Calculated properties

PBEsol on HSE06 geometries gives the hydrogen interstitial paired with the hydrogen interstitial (H(i)–H(i)) in α-Al2O3 (charge +1, spin 1/2, about C1 symmetry, nucleus: H with 1 H at 1.14 Å, part of the defect and with the most spin) (remark: this charge is never the stable one) an isotropic ¹H HFCC a_iso of 1046 MHz, a ¹H dipolar hyperfine coupling T (A∥ = a_iso + 2T) of 9.60 MHz and a spin-up minus spin-down electron count in the atom's Voronoi cell of 0.432 electrons. DFT-HSE06 gives a single vacancy paired with the hydrogen interstitial (V(Si)–H(i)) in diamond cubic Si (Fd-3m, #227) (charge 0, spin 1/2, about Cs symmetry, nucleus: H with 1 Si at 1.49 Å, part of the defect, 2.85 Å from the atom with the most spin) an isotropic ¹H HFCC a_iso of 0.86 MHz, a ¹H dipolar hyperfine coupling T (A∥ = a_iso + 2T) of 3.99 MHz, a spin-up minus spin-down electron count in the atom's Voronoi cell of 0.051 electrons and a p contribution to the site's PAW-sphere spin magnetisation of 0.001 electrons. DFT-HSE06 gives an arsenic-for-silicon substitution paired with the hydrogen interstitial (As(Si)–H(i)) in alpha-quartz SiO2 (charge -1, spin 1/2, about C1 symmetry, nucleus: H with 1 O at 0.97 Å, part of the defect, 2.55 Å from the atom with the most spin) (remark: this charge is never the stable one) an isotropic ¹H HFCC a_iso of -0.12 MHz, a ¹H dipolar hyperfine coupling T (A∥ = a_iso + 2T) of 3.95 MHz and a spin-up minus spin-down electron count in the atom's Voronoi cell of 0.016 electrons. r2SCAN on HSE06 geometries predicts that Al on Hf's site next to interstitial H in monoclinic HfO2 (P21/c) (charge +1, spin 1/2, about C1 symmetry, nucleus: H with 1 O at 0.97 Å, part of the defect, 3.09 Å from the atom with the most spin) (remark: a lower, rearranged state exists) has an isotropic ¹H HFCC a_iso of -0.76 MHz, a ¹H dipolar hyperfine coupling T (A∥ = a_iso + 2T) of 1.91 MHz and a spin-up minus spin-down electron count in the atom's Voronoi cell of 0.001 electrons.